Calculated properties

| crystal | symmetry | system | method | volume [Å³/atom] |
|---|---|---|---|---|
| AgAl5S8 | F-43m | - | r2SCAN meta-GGA | 18 |
| lithium lutetium niobium oxide LiLu2NbO6 | #31 | spin polarisation off | r2SCAN meta-GGA | 13 |
| Sc2Pt2In | C2/c | - | r2SCAN meta-GGA | 19 |
| BaCaPb intermetallic | #194 | - | r2SCAN meta-GGA | 38 |